Simulation summary

O2* → 2 O* on Pt(111) | RPBE//rev-vdW-DF2 | activation energy from the adsorbed reactant: 0.35 eV | TS energy vs. gas-phase reactant: 0.33 eV
Cu2O(100) with 5.6 bridging OH/nm² (model of native copper oxide), H2 adsorbed on a full inhibitor layer of acetylacetone (enol) (bound by Hacac + OH* → C5H7O2* + H2O; 2.8 per nm²), 1.43 nm² cell | transition-state theory on r2SCAN+rVV10 (remark: this method missed its lab check on layers' densities and losses) | log10 of the pre-exponential for desorption of the adsorbed molecule without reaction, in s⁻¹, at 250 °C: 12.2 | log10 k_des (k_des in s⁻¹) for desorption of the intact molecule at 150 °C: 12.8 | log10 k_des (k_des in s⁻¹) for desorption of the intact molecule at 250 °C: 12.7 | log10 k_des (k_des in s⁻¹) for desorption of the intact molecule at 350 °C: 12.6 | log10 k_des (k_des in s⁻¹) for desorption of the intact molecule at 450 °C: 12.5
α-cristobalite SiO2(101) surface with 4.9 single silanol groups per nm², band of the O-H stretch of weakly hydrogen-bonded OH bonded to Si (one mode per cell) at the reacting site before the step O-H* + RuCp2 → O-Ru(C5H5)* + CpH, 1.6 nm² cell | rev-vdW-DF2 (remark: such values missed their lab check in r2SCAN+rVV10) | ω_harm: 3540 cm⁻¹
gas-phase reaction RhI2 → RhI + I | ωB97M-V//PBE0-D3(BJ) (remark: not checked against measurements; a ground state's spin is unsure; spin-orbit coupling is treated only roughly) | enthalpy of bond dissociation at 298 K: 163.4 kJ mol⁻¹ | Gibbs free energy change of the reaction at 298 K and 1 bar: 128 kJ mol⁻¹ | Gibbs free energy change of the reaction at 500 K and 1 bar: 101 kJ mol⁻¹ | Gibbs free energy change of the reaction at 700 K and 1 bar: 74 kJ mol⁻¹
gas-phase dissociation GaMe2(nBu)⁻ → GaMe(nBu)⁻ + CH3 | ωB97M-V//ωB97X-D3(BJ) (remark: not checked against measurements; the ion is at best metastable) | dissociation energy at 0 K: 2.05 eV
CH3OH(a) → CH3(a) + OH(a) at the Al-terminated Al3Ti(110) surface | harmonic transition-state theory on r2SCAN+rVV10//rev-vdW-DF2 (remark: the same calculation in rev-vdW-DF2 missed its lab check on barriers; may include the slab's own magnetism) | base-10 logarithm of the forward reaction rate constant in s⁻¹ at 200 °C: 2.3 | base-10 logarithm of the forward reaction rate constant in s⁻¹ at 300 °C: 4.3 | base-10 logarithm of the forward reaction rate constant in s⁻¹ at 400 °C: 5.7 | log10 of the reverse reaction rate per site in s⁻¹ at unit coverages and 300 °C: -8.2 | log10 of the reactive sticking coefficient at 300 °C: -5.4
hydrogen-covered 2×1 silicon (001) surface, band of the twist of SiH2 bonded to two Si (one mode per cell) at the reacting site before the step H* + H* → H2(g) (with both atoms from the first of two neighbouring top atoms that aren't dimerised (SiH-H and GeH-H); each site atom also has an outer H), 2.4 nm² cell | r2SCAN+rVV10 | ω_harm: 605 cm⁻¹ | ω_harm (D in place of H): 428 cm⁻¹
InGaZnO4 (amorphous, quench rate = 3 K/ps), Ga atom (bonded to 4 O at 1.81 to 1.85 Å), defect-free, quenched sample 1 | DFT (r2SCAN) (remark: such values missed their lab check; a learned potential made the glass) | ⁷¹Ga quadrupole coupling C_Q (eQV_zz/h): -9.3 MHz | EFG asymmetry parameter η: 0.30
reaction RhO(chd)* → Rh(chd)* + O* on Rh(111), chd: 1,3-cyclohexadiene | rev-vdW-DF2 | Rh-O separation at the saddle point for the dissociating bond: 2.17 Å | rigid-slab imaginary frequency at the first-order saddle point, given as a positive number: 36 cm⁻¹ | net Bader charge on the adsorbate in the activated complex: -0.40 e | ΔE_ZPE‡ for the forward reaction: 0.00 eV
nickel–rubidium neutral-atom pair in isolation, lowest electronic state found, spin-unrestricted | scalar-relativistic Hartree-Fock (remark: unlike r2SCAN's) | number of spin-up minus spin-down electrons with the atoms 0.25 Å apart: 3 | number of spin-up minus spin-down electrons with the atoms 2.4 Å apart: 3
non-crystalline In–Ga–Zn oxide with [In]:[Ga]:[Zn] = 2:1:1, Ga atom (bonded to 5 O; to 4 O without the defect; 3.49 Å from the defect) at interstitial H (charge -1; as H on metal; nearest metals Zn at 1.6 Å, In at 1.8 Å, In at 3.2 Å, In at 3.4 Å and Ga at 3.5 Å) | LAK on r2SCAN geometries (remark: such values missed their lab check; a learned potential made the glass; usually not the lowest form at this charge; includes a lasting rearrangement of the glass) | ⁷¹Ga quadrupole coupling C_Q (eQV_zz/h): 15.8 MHz
P42/nmc-phase Hf0.25Zr0.75O2 whose cation sites are 12.5% Gd and whose O sites are 3.12% vacant, the vacancies compensating the dopant, stress-free, one quasi-random Zr21Hf7Gd4O62 cell | DFT-LDA (remark: the same calculation in r2SCAN+rVV10 missed its lab check; the atoms moved further after the cell was relaxed, which leaves some stress) | average low-frequency dielectric constant at constant strain: 35.4 | lowest eigenvalue of the clamped static dielectric tensor: 28.3 | middle principal static relative permittivity at fixed strain: 35.6 | largest principal static dielectric constant at fixed strain: 42.3
hfac ligand loss from Ru(hfac)(CO)* to give Ru(CO)* and hfac* on Ru(0001), hfac: hexafluoroacetylacetonate | r2SCAN+rVV10//rev-vdW-DF2 (remark: the same calculation in rev-vdW-DF2 missed its lab check; the saddle has no imaginary mode on a rigid slab) | activation energy from the adsorbed reactant: 0.71 eV
alpha-tin(II) oxide in P4/nmm, #129, interstitial Cl | r2SCAN+rVV10 with HSE06 band edges (remark: a lower state may be missing; this method missed its lab check) | most positive stable charge state: 1 e | lowest stable defect charge state: 0.00 e
m-zirconium(IV) oxide, fourfold O site | DFT (r2SCAN) | d(O–Zr) for the 4th nearest Zr atom: 2.26 Å | O–Zr stretching force constant for the 4th nearest Zr atom: -0.1 eV/Å² | nearest-neighbor O–O distance: 2.55 Å | O–O bond-stretching force constant k (closest O atom): 4.5 eV/Å² | O–O distance to the 2nd nearest O neighbor: 2.59 Å | O–O stretching force constant for the 2nd nearest O neighbor: 4.0 eV/Å²
H-loss channel forming BH⁻ in DEA to gaseous BH2 | r2SCAN-D4//ωB97X-D3(BJ) (remark: not checked against measurements) | thermochemical reaction threshold ΔE(0 K): 3.40 eV